According to r2SCAN meta-GGA, Fe2CoRh6 [Fmmm] has a ρλ product along the least favorable axis of 15.9 ×10⁻¹⁶ Ω m². At the r2SCAN meta-GGA level, Ga2Mg8Ge [C2/m] shows a ρλ product along the least favorable axis of 21.8 ×10⁻¹⁶ Ω m². According to r2SCAN meta-GGA, PdSrGe2Si [I4mm] has a ρλ product along the least favorable axis of 18.5 ×10⁻¹⁶ Ω m². At the r2SCAN meta-GGA level, Ga3CuSc2 [Fmmm] shows a ρλ product along the least favorable axis of 14.7 ×10⁻¹⁶ Ω m².